Q: What does PBEsol on HSE06 geometries give for Au on the Al site in wurtzite AlN (charge 0, spin 1, about C1 symmetry, nucleus: N with 3 Al at 1.86 to 1.89 Å and 1 Au at 2.18 Å, 2.18 Å from the atom with the most spin)?
A: The isotropic ¹⁴N hfcc is 8.45 MHz, the ¹⁴N dipolar HFCC A_dip (A∥ = A_iso + 2A_dip) is 7.98 MHz, the ¹⁴N nuclear quadrupole coupling constant is 3.69 MHz and the site spin magnetisation (Voronoi-cell integration) is 0.347 electrons.

Q: What does r2SCAN on HSE06 geometries give for a pair made of Be on the Ga site and Zn on the Ga site in wurtzite GaN (charge -1, spin 1/2, about C1 symmetry, nucleus: N with 1 Be at 1.83 Å and 3 Ga at 1.94 to 1.95 Å, 2.82 Å from the atom with the most spin) (remark: in a test radical the isotropic part was over 25% off the all-electron value)?
A: The isotropic ¹⁴N hfcc is 13.1 MHz and the ¹⁴N dipolar HFCC A_dip (A∥ = A_iso + 2A_dip) is 4.39 MHz.

Task: estimate the r2SCAN on HSE06 geometries result for a pair made of Mg on the B site and Mg on the B site in h-BN in #194 (at the measured lattice, charge -1, spin 1/2, about C1 symmetry, nucleus: N with 2 B at 1.40 to 1.41 Å and 1 Mg at 1.97 Å, 2.66 Å from the atom with the most spin) (remark: this charge is never the stable one; in a test radical the isotropic part was over 25% off the all-electron value).
Answer: isotropic ¹⁴N hfcc 19.8 MHz and ¹⁴N dipolar HFCC A_dip (A∥ = A_iso + 2A_dip) 4.74 MHz